First-principles data

YAuPb (space group F-43m), electrons / r2SCAN+SOC (remark: The undoped crystal's own electrons and holes change the coefficient by 10 μV/K or more up to 10²⁰ per cm³ at 300 K, up to 10²⁰ at 600 K and up to 10²⁰ at 900 K, and the second set's often at heavier doping and lower temperature too. Those values hang on the overlap, and on giving electrons and holes the same relaxation time. r2SCAN can close a real gap. HSE06 gives these bands no gap) / S (900 K, doping 1e+18 cm⁻³): -49 μV/K / S (900 K, doping 1e+19 cm⁻³): -53 μV/K / S (900 K, doping 1e+20 cm⁻³): -83 μV/K / S (900 K, doping 1e+21 cm⁻³): -113 μV/K
BaVO2(AsO4) (space group P21/c), p-type conduction / r2SCAN+SOC / S (900 K, doping 1e+18 cm⁻³): 799 μV/K / S (900 K, doping 1e+19 cm⁻³): 601 μV/K / S (900 K, doping 1e+20 cm⁻³): 402 μV/K / S (900 K, doping 1e+21 cm⁻³): 203 μV/K
ilmenite NaSbO3 (space group R-3), conduction-band electrons / r2SCAN+SOC / S (900 K, doping 1e+18 cm⁻³): -526 μV/K / S (900 K, doping 1e+19 cm⁻³): -330 μV/K / S (900 K, doping 1e+20 cm⁻³): -150 μV/K
Cd4TeSe3 (space group R3m), electrons / r2SCAN+SOC (remark: The undoped crystal's own electrons and holes change the coefficient by 10 μV/K or more up to 10¹⁸ per cm³ at 600 K and up to 10¹⁹ at 900 K, and the second set's often at heavier doping and lower temperature too. Those values hang on the gap, and on giving electrons and holes the same relaxation time. r2SCAN usually makes a gap too narrow. HSE06 gives these bands a gap of 0.63 eV) / S (900 K, doping 1e+18 cm⁻³): -154 μV/K / S (900 K, doping 1e+19 cm⁻³): -158 μV/K
Cu2InGaTe2Se2 (space group C2), p-type conduction / HSE06+SOC / S (900 K, doping 1e+18 cm⁻³): 577 μV/K / S (900 K, doping 1e+19 cm⁻³): 424 μV/K / S (900 K, doping 1e+20 cm⁻³): 245 μV/K / S (900 K, doping 1e+21 cm⁻³): 112 μV/K
ZnSnAs2 (space group P-4m2), p-type conduction / r2SCAN+SOC (remark: The undoped crystal's own electrons and holes change the coefficient by 10 μV/K or more up to 10¹⁸ per cm³ at 300 K, up to 10¹⁹ at 600 K and up to 10²⁰ at 900 K, and the second set's often at heavier doping and lower temperature too. Those values, of which some even have their sign reversed, hang on the gap, and on giving electrons and holes the same relaxation time. r2SCAN usually makes a gap too narrow. HSE06 gives these bands a gap of 0.42 eV) / S (900 K, doping 1e+18 cm⁻³): -95 μV/K / S (900 K, doping 1e+19 cm⁻³): 30 μV/K / S (900 K, doping 1e+20 cm⁻³): 226 μV/K / S (900 K, doping 1e+21 cm⁻³): 104 μV/K
K5Te3 (space group I4/m), p-type conduction / HSE06+SOC (remark: The holes are so heavy that they may hop rather than move in bands, which the calculation assumes) / S (900 K, doping 1e+18 cm⁻³): -435 μV/K / S (900 K, doping 1e+19 cm⁻³): -432 μV/K / S (900 K, doping 1e+20 cm⁻³): 219 μV/K / S (900 K, doping 1e+21 cm⁻³): 181 μV/K
Na2PtF6 (space group P321), holes / HSE06+SOC (remark: The holes are so heavy that they may hop rather than move in bands, which the calculation assumes) / S (900 K, doping 1e+18 cm⁻³): 817 μV/K / S (900 K, doping 1e+19 cm⁻³): 620 μV/K / S (900 K, doping 1e+20 cm⁻³): 421 μV/K / S (900 K, doping 1e+21 cm⁻³): 217 μV/K
Sr2Ti6O11N2 (space group Cm), p-type conduction / HSE06+SOC (remark: The holes are so heavy that they may hop rather than move in bands, which the calculation assumes) / S (900 K, doping 1e+18 cm⁻³): 786 μV/K / S (900 K, doping 1e+19 cm⁻³): 588 μV/K / S (900 K, doping 1e+20 cm⁻³): 390 μV/K / S (900 K, doping 1e+21 cm⁻³): 194 μV/K
ordered SrSe0.2S0.8 (space group C2/m), conduction-band electrons / HSE06+SOC / S (900 K, doping 1e+18 cm⁻³): -635 μV/K / S (900 K, doping 1e+19 cm⁻³): -437 μV/K / S (900 K, doping 1e+20 cm⁻³): -244 μV/K / S (900 K, doping 1e+21 cm⁻³): -80 μV/K
elpasolite Cs2NaBiCl6, p-type conduction / HSE06+SOC / S (900 K, doping 1e+18 cm⁻³): 773 μV/K / S (900 K, doping 1e+19 cm⁻³): 575 μV/K / S (900 K, doping 1e+20 cm⁻³): 376 μV/K / S (900 K, doping 1e+21 cm⁻³): 169 μV/K
guanajuatite (Bi2Se3), p-type conduction / r2SCAN+SOC (remark: The undoped crystal's own electrons and holes change the coefficient by 10 μV/K or more up to 10¹⁸ per cm³ at 600 K and up to 10¹⁹ at 900 K, and the second set's often at heavier doping and lower temperature too. Those values, of which some even have their sign reversed, hang on the gap, and on giving electrons and holes the same relaxation time. r2SCAN usually makes a gap too narrow. HSE06 gives these bands a gap of 0.99 eV) / S (900 K, doping 1e+18 cm⁻³): -70 μV/K / S (900 K, doping 1e+19 cm⁻³): 429 μV/K / S (900 K, doping 1e+20 cm⁻³): 340 μV/K / S (900 K, doping 1e+21 cm⁻³): 156 μV/K
BaMg3TiN4 (space group Cm), p-type conduction / HSE06+SOC / S (900 K, doping 1e+18 cm⁻³): 788 μV/K / S (900 K, doping 1e+19 cm⁻³): 589 μV/K / S (900 K, doping 1e+20 cm⁻³): 393 μV/K / S (900 K, doping 1e+21 cm⁻³): 207 μV/K
X2-Lu2SiO5 (space group C2/c), p-type conduction / r2SCAN+SOC / S (900 K, doping 1e+18 cm⁻³): 769 μV/K / S (900 K, doping 1e+19 cm⁻³): 571 μV/K / S (900 K, doping 1e+20 cm⁻³): 372 μV/K / S (900 K, doping 1e+21 cm⁻³): 165 μV/K
ZnInGaSe3S (space group P1), conduction-band electrons / r2SCAN+SOC / S (900 K, doping 1e+18 cm⁻³): -429 μV/K / S (900 K, doping 1e+19 cm⁻³): -239 μV/K / S (900 K, doping 1e+20 cm⁻³): -96 μV/K
La2YInO6 (space group P21/c), holes / r2SCAN+SOC / S (900 K, doping 1e+18 cm⁻³): 824 μV/K / S (900 K, doping 1e+19 cm⁻³): 625 μV/K / S (900 K, doping 1e+20 cm⁻³): 427 μV/K / S (900 K, doping 1e+21 cm⁻³): 234 μV/K
Hf2TiPd4As4 (space group Pm), conduction-band electrons / r2SCAN+SOC (remark: The undoped crystal's own electrons and holes change the coefficient by 10 μV/K or more up to 10²⁰ per cm³ at 300 K, up to 10²¹ at 600 K and up to 10²¹ at 900 K, and the second set's often at heavier doping and lower temperature too. Those values, of which some even have their sign reversed, hang on the overlap, and on giving electrons and holes the same relaxation time. r2SCAN can close a real gap. HSE06 gives these bands no gap) / S (900 K, doping 1e+18 cm⁻³): 29 μV/K / S (900 K, doping 1e+19 cm⁻³): 29 μV/K / S (900 K, doping 1e+20 cm⁻³): 21 μV/K / S (900 K, doping 1e+21 cm⁻³): -34 μV/K
Ba3In2WO9 (space group P-3m1), holes / HSE06+SOC / S (900 K, doping 1e+18 cm⁻³): 821 μV/K / S (900 K, doping 1e+19 cm⁻³): 623 μV/K / S (900 K, doping 1e+20 cm⁻³): 425 μV/K / S (900 K, doping 1e+21 cm⁻³): 226 μV/K
LaBi5O9 (space group Cm), holes / HSE06+SOC / S (900 K, doping 1e+18 cm⁻³): 746 μV/K / S (900 K, doping 1e+19 cm⁻³): 547 μV/K / S (900 K, doping 1e+20 cm⁻³): 348 μV/K / S (900 K, doping 1e+21 cm⁻³): 143 μV/K
TlErSe2 (space group R-3m), conduction-band electrons / r2SCAN+SOC / S (900 K, doping 1e+18 cm⁻³): -758 μV/K / S (900 K, doping 1e+19 cm⁻³): -564 μV/K / S (900 K, doping 1e+20 cm⁻³): -368 μV/K / S (900 K, doping 1e+21 cm⁻³): -184 μV/K
Cu3ScS3 (space group R-3), conduction-band electrons / HSE06+SOC / S (900 K, doping 1e+18 cm⁻³): -756 μV/K / S (900 K, doping 1e+19 cm⁻³): -558 μV/K / S (900 K, doping 1e+20 cm⁻³): -361 μV/K / S (900 K, doping 1e+21 cm⁻³): -172 μV/K
indium β-alumina (InAl11O17), conduction-band electrons / HSE06+SOC / S (900 K, doping 1e+18 cm⁻³): -732 μV/K / S (900 K, doping 1e+19 cm⁻³): -534 μV/K / S (900 K, doping 1e+20 cm⁻³): -335 μV/K / S (900 K, doping 1e+21 cm⁻³): -133 μV/K
Ag3SiP7 (space group P21/m), conduction-band electrons / r2SCAN+SOC (remark: The undoped crystal's own electrons and holes change the coefficient by 10 μV/K or more up to 10¹⁸ per cm³ at 600 K and up to 10¹⁹ at 900 K, and the second set's often at heavier doping and lower temperature too. Those values hang on the gap, and on giving electrons and holes the same relaxation time. r2SCAN usually makes a gap too narrow. HSE06 gives these bands a gap of 0.96 eV) / S (900 K, doping 1e+18 cm⁻³): -128 μV/K / S (900 K, doping 1e+19 cm⁻³): -362 μV/K / S (900 K, doping 1e+20 cm⁻³): -254 μV/K / S (900 K, doping 1e+21 cm⁻³): -98 μV/K
SrCa2F6 (space group I4/mmm), p-type conduction / HSE06+SOC / S (900 K, doping 1e+18 cm⁻³): 926 μV/K / S (900 K, doping 1e+19 cm⁻³): 727 μV/K / S (900 K, doping 1e+20 cm⁻³): 529 μV/K / S (900 K, doping 1e+21 cm⁻³): 333 μV/K